Computed values

| Crystal | Space group | System | Functional | Remark | Result |
|---|---|---|---|---|---|
| Ti2Al | No. 189 | neutral vacancy on the Ti sublattice (next to 6 Al and 6 Ti), 36-atom cell, Al-rich | DFT-HSE06 | doubtful: it includes the strain energy of another functional's geometry | defect formation energy 2.78 eV |
| ordered Sr0.75Ca0.25Al2 | No. 156 | Sn incorporated on the Al sublattice (site 1 of 4), 1 in 24 | DFT-PBEsol | - | density of states within about 0.4 eV of the Fermi level 0.495 states/eV per atom |
| BiNbO4 | No. 2 | Ru incorporated on the Nb sublattice (site 1 of 2), 1 in 4 | r2SCAN+D3(BJ) | - | net spin moment of the cell 3 μB; largest spin moment on one atom 1.596 μB |
| Ti3Nb2Al2C3 | No. 166 | neutral N at an interstitial site, 40-atom cell, from the pure elements | DFT-PBEsol | - | defect formation energy -0.56 eV |